{"compound": "TiW2NbC4", "space_group": "Cmm2, orthorhombic", "method": "DFT-PBEsol", "density of states within about 0.2 eV of the Fermi level [states/eV per atom]": 0.723, "shear modulus (Hill average) [GPa]": 163.8, "Young's modulus (Hill average) [GPa]": 419.4, "Poisson's ratio (Hill average)": 0.280, "longitudinal speed of sound in a polycrystal [km/s]": 7.011, "transverse speed of sound in a polycrystal [km/s]": 3.874}